Simulation summary

When magnesium zirconate (MgZrO3) [R-3, #148] is calculated with r2SCAN+rVV10, the volume per atom is 11.5 Å³/atom.